| Formula | Symmetry | System | Theory | Remark | Result |
|---|---|---|---|---|---|
| PtPdSi2 | Pmc21 | +1% uniaxial strain along [001] | PET-MAD-S 1.6 (machine-learned potential) | - | volume 15 Å³ per atom |
| tetragonal MoWSe$_{6}$ | P4/mmm | - | LAK | doubtful | density of states within about 0.2 eV of the Fermi level 0.670 states/eV per atom |
| monoclinic SnMo$_{2}$TiTe$_{8}$ | C2/m | - | DFT (PBEsol) | - | formation energy -0.2 eV per atom |
| orthorhombic GeSi$_{2}$O$_{6}$ | C222 | +1.5% biaxial strain parallel to (001) | PBE+D3(BJ) | - | energy relative to the unstrained cell 1.820 meV/atom; mean in-plane stress, positive in tension 1.353 GPa |
| trigonal AuNaCl$_{2}$ | P3m1 | - | PBE+SOC | - | volume 28 Å³ per atom |
| trigonal Sn$_{3}$C$_{2}$Ge | P3m1 | - | revTPSS | - | density of states within about 0.2 eV of the Fermi level 0.254 states/eV per atom |
| rhombohedral GaInAg$_{4}$La$_{2}$ | R$\bar{3}$m | - | PET-MAD-S 1.6 (machine-learned potential) | - | volume 23 Å³ per atom |
| rhombohedral Al$_{3}$Sc$_{4}$N$_{7}$ | R$\bar{3}$m | R$\bar{3}$m atomic arrangement with 14% mixed pairs | DFT (r2SCAN) | - | formation energy -1.8 eV per atom |